DFT results

According to PET-MAD-S 1.6 (machine-learned potential), Ga2GeMgN4 in I-4 has a Voigt–Reuss–Hill shear modulus of 104.7 GPa, a Young's modulus (Voigt–Reuss–Hill average) of 261.9 GPa, an elastic stiffness constant C11 of 253.6 GPa, an elastic stiffness constant C12 of 135.8 GPa, an elastic stiffness constant C13 of 134.1 GPa and an elastic stiffness constant C33 of 261.2 GPa.

According to PET-OMat-S+D3(BJ) (machine-learned potential), InN4Y3 in R-3m (under biaxial strain of +2.4% in the (0001) plane) has a volume per atom of 14.4 Å3/atom.

According to r²SCAN+rVV10, MoS4V in P-6m2 has a total magnetic moment per atom of 0.16 μB/atom.

According to PET-OMat-S (machine-learned potential), ordered Zn0.75Hg0.25Se0.25Te0.75 in R3m has a volume per atom of 29.8 Å3/atom.